Calculated properties

Q: What does r²SCAN give for amorphous indium gallium zinc oxide (In:Ga:Zn = 1:3:6 in atomic ratio) with interstitial hydrogen (charge: -1, H–In bond: 1.82 Å, H–Zn bond: 1.90 Å, nearest O to H: 2.47 Å) (remark: a learned potential made the glass; this method's wavenumbers just missed their lab check)?
A: The highest harmonic wavenumber of H is 1569 cm-1 and the Bader charge of H is -0.45 e.